Computed values

Compound	Symmetry	Case	Functional	Remark	Result
Ta₂CuAl₅	P4/mmm	Zn at the Cu position, 1 in every 4 substituted	MACE-MPA-0 (machine-learned potential)	-	substitutional energy -0.47 eV
Ti₄SnTe₈	F4̄3m	-	r2SCAN	doubtful; without LO-TO splitting	highest-frequency Γ mode without LO–TO splitting 233 cm-1
LaYAg2	P4/mmm	(110) surface, 10.3 Å film	HSE06	-	density of states within about 0.2 eV of the Fermi energy 0.672 states/eV per atom
TaMoSi(1 0 0)	Pnma	6.8 Å slab	r2SCAN	-	surface energy per unit area 3.12 J/m2
V₄CrMn₃(1 1 0)	P4/mmm	10.1 Å slab	PBEsol	-	surface energy per unit area 3.43 J/m2
Cs4AsP5	Cm	-	rSCAN	doubtful: it includes the strain energy of another functional's geometry	mixing enthalpy with respect to Fmmm Cs₂As₃ and Fmmm Cs₂P₃ 9.456 meV per atom
Hf₄ZrSTe₉	-	neutral Te vacancy (site 4 of 9) in a sheet, pure-element reservoirs, 30-atom supercell	HSE06	doubtful: it includes the strain energy of another functional's geometry	ΔE_f 2.85 eV
sodalite-type Sr₄Al₆O₁₂S	-	Sn at the Al position, 1 in every 12 substituted	MS0	-	net magnetic moment of the simulation cell (spin only) 1 μ_B; maximum spin magnetic moment on a single atom 0.240 μ_B
NbPd(1 1 0)	P4/mmm	5.9 Å slab	PBEsol+DMFT	-	calculated bandgap energy 0.00 eV
ordered WS₀.₅Te₁.₅	P3̄m1	Mo at the W position (next to 6 Te), 1 in every 12 substituted	LDA	-	calculated energy separation between the highest filled and lowest empty states 0.000 eV
CsCl-type RuAl	-	-	r2SCAN	-	density of states within about 0.4 eV of the Fermi energy 0.715 states/eV per atom
V₅Ge(1 0 0)	Cmmm	4.1 Å slab	HSE06	doubtful: it includes the strain energy of another functional's geometry	surface energy per unit area 2.48 J/m2
ZrNbMn₄	P3̄m1	-	r2SCAN	-	density of states within about 0.4 eV of the Fermi energy 0.741 states/eV per atom; spin polarisation near the Fermi level -9.60 %; maximum spin magnetic moment on a single atom 3.437 μ_B
Hf₃TiS₂Se₆	C2	freestanding sheet, 1L	HSE06+D3	-	conduction band minimum below the vacuum level 5.11 eV
Hf₅NbB₄	P4/m	-	SCAN	-	calculated bandgap energy 0.00 eV
cubic PdSe₂	-	Re at the Pd position, 1 in every 8 substituted	optB88-vdW	-	density of states within about 0.4 eV of the Fermi energy 0.563 states/eV per atom
Co4PdAl5	P4/mmm	-	r2SCAN	-	lowest zone-centre optic mode frequency (negative when imaginary) 83.36 cm-1
Sc5Co	C2/m	(100) surface, 15.2 Å film	HSEsol	-	electron work function 3.21 eV
MgY2	P4/mmm	-	PBEsol	-	volume per atom 28.1 Å³/atom
cubic CaSiO₃ perovskite	-	Ta at the Ca position, 1 in every 8 substituted	PBEsol	doubtful: the cell's symmetry or starting geometry may have kept it from a lower structure	substitutional energy 9.69 eV
C14 Mg₂Lu	P6₃/mmc	-	PBEsol	-	formation energy -0.02 eV/atom
Ta3NbTi2C6	P3m1	-	OFR2	-	density of states within about 0.4 eV of the Fermi energy 0.323 states/eV per atom
Pd3Au8	C2/m	(001) surface, 9.9 Å film	r2SCAN	-	density of states within about 0.2 eV of the Fermi energy 0.301 states/eV per atom
Sc₄BiSe₃	Pmmm	-	r2SCAN+SOC	-	density of states within about 0.4 eV of the Fermi energy 0.584 states/eV per atom